crystal, space group, experiment, theory, result
Ni2HfSb, P63/mmc, -, PBEsol + SOC, intraband plasma frequency Ωp 3.2 eV; square root of the mean-square Fermi velocity 0.30 ×10⁶ m/s; N(EF) for both spins 0.69 per eV per atom; λep 0.42; λtr 0.45; median phonon energy weighted by α_tr²F(ω)/ω 13 meV
In3 Lu5 O1, No. 140, -, DFT (r2SCAN), intraband plasma frequency Ωp 1.6 eV; square root of the mean-square Fermi velocity 0.38 ×10⁶ m/s; Allen–Dynes logarithmically averaged phonon energy 12 meV; coupling-weighted RMS phonon energy 18 meV; Eliashberg function moment 2∫ω α²F(ω) dω 38 meV²; median phonon energy weighted by α²F(ω)/ω 12 meV
Ca1 La1 Pt2, No. 38, -, PBEsol + SOC, intraband plasma frequency Ωp 4.0 eV; square root of the mean-square Fermi velocity 0.52 ×10⁶ m/s; Allen–Dynes logarithmically averaged phonon energy 9.5 meV; coupling-weighted RMS phonon energy 12 meV; Eliashberg function moment 2∫ω α²F(ω) dω 37 meV²; median phonon energy weighted by α²F(ω)/ω 9.8 meV
antiperovskite SrPt3P, -, -, PBEsol + SOC, plasma energy ħω_p along a 3.1 eV; ωp (E ∥ c) 4.0 eV
Sb1 Sc4 Te3, No. 139, -, PBEsol + SOC, plasma energy ħω_p along a 4.7 eV; ωp (E ∥ c) 3.3 eV
C14 Laves phase Mg2Cu3Si, -, -, DFT (r2SCAN), plasma energy ħω_p along a 4.6 eV; ωp (E ∥ c) 6.8 eV
phi-AgIn2, No. 140, -, DFT (r2SCAN), plasma energy ħω_p along a 8.3 eV; ωp (E ∥ c) 8.0 eV
Co1 Ge3 La1, No. 107, -, DFT (r2SCAN), plasma energy ħω_p along a 3.4 eV; ωp (E ∥ c) 3.7 eV
Al3 Ni1 Y1, No. 62, -, DFT (r2SCAN), intraband plasma frequency Ωp 3.6 eV; square root of the mean-square Fermi velocity 0.50 ×10⁶ m/s; N(EF) for both spins 0.36 per eV per atom; λep 0.26; λtr 0.27; median phonon energy weighted by α_tr²F(ω)/ω 22 meV
Sc5AsS4, Immm, -, DFT (r2SCAN), intraband plasma frequency Ωp 5.4 eV; square root of the mean-square Fermi velocity 0.66 ×10⁶ m/s; N(EF) for both spins 0.47 per eV per atom; λep 0.62; λtr 0.85; median phonon energy weighted by α_tr²F(ω)/ω 17 meV
niobium metal, No. 66, "Nb (Im-3m): plasma energy 7.21 eV (from infrared Drude fit, optical)", DFT (r2SCAN), intraband plasma frequency Ωp 5.3 eV; square root of the mean-square Fermi velocity 0.46 ×10⁶ m/s; Allen–Dynes logarithmically averaged phonon energy 12 meV; coupling-weighted RMS phonon energy 16 meV; Eliashberg function moment 2∫ω α²F(ω) dω 210 meV²; median phonon energy weighted by α²F(ω)/ω 14 meV
Pt2 Te3, No. 166, -, PBEsol + SOC, intraband plasma frequency Ωp 3.5 eV; square root of the mean-square Fermi velocity 0.64 ×10⁶ m/s; N(EF) for both spins 0.27 per eV per atom; λep 0.25; λtr 0.23; median phonon energy weighted by α_tr²F(ω)/ω 12 meV
Ga3 Ta1, No. 139, -, PBEsol + SOC, intraband plasma frequency Ωp 2.2 eV; square root of the mean-square Fermi velocity 0.43 ×10⁶ m/s; Allen–Dynes logarithmically averaged phonon energy 15 meV; coupling-weighted RMS phonon energy 17 meV; Eliashberg function moment 2∫ω α²F(ω) dω 46 meV²; median phonon energy weighted by α²F(ω)/ω 15 meV
SrPt5, P6/mmm, -, PBEsol + SOC, plasma energy ħω_p along a 3.9 eV; ωp (E ∥ c) 4.5 eV
Au1 Ba1, No. 62, -, DFT (r2SCAN), plasma energy ħω_p along a 2.7 eV; plasma frequency along the b axis 3.2 eV; ωp (E ∥ c) 2.7 eV
TiP-type HfP, P63/mmc, -, DFT (r2SCAN), intraband plasma frequency Ωp 3.3 eV; square root of the mean-square Fermi velocity 0.52 ×10⁶ m/s; N(EF) for both spins 0.28 per eV per atom; λep 0.26; λtr 0.30; median phonon energy weighted by α_tr²F(ω)/ω 14 meV